Simulation summary

ordered In<sub>0.25</sub>Al<sub>0.75</sub>P<sub>0.25</sub>As<sub>0.75</sub> (space group Pmm2), uniaxially strained by -3% along [010] by DFT (PBEsol) (remark: doubtful) => total (electronic + ionic) dielectric constant 12.4
Au<sub>2</sub>GeS<sub>4</sub>Zn (space group I-42m) by SG4 => lowest optical phonon frequency at Γ (imaginary shown as negative) -43.62 1/cm
CMgNiRh<sub>2</sub> (space group P4/mmm), -0.8% equibiaxial strain in (110) by HISS => lowest optical phonon frequency at Γ (imaginary shown as negative) 126.6 1/cm
C<sub>3</sub>S<sub>2</sub>SeY<sub>6</sub> (space group C2/m) by DFT (r2SCAN) => average distance d<sub>avg</sub> from S to the 6 nearest atoms 2.847 Å, average distance d<sub>avg</sub> from Se to the 6 nearest atoms 2.881 Å
alpha-zinc pyrovanadate (space group C2/c) by DFT (r2SCAN) => formation energy -2.24 eV/atom
zincblende cadmium monosulfide, strained +2.25% in shear between [001] and [110] by SCAN+rVV10 => calculated electronic band gap 1.41 eV [lab value: unstrained CdS (sphalerite, F-43m): band gap = 2.42 eV (298 K)]
ScInN2 (space group P4/nmm) by vdW-DF (remark: doubtful: it includes the strain energy of another functional's geometry) => formation energy -0.95 eV/atom
TlIn4Br3I2 (space group C2/m) by hybrid DFT (HSE06) (remark: doubtful: it includes the strain energy of another functional's geometry) => ΔE<sub>mix</sub> vs. C2/m Tl<sub>5</sub>Br<sub>3</sub>I<sub>2</sub> and C2/m In<sub>5</sub>Br<sub>3</sub>I<sub>2</sub> 0.398 meV per atom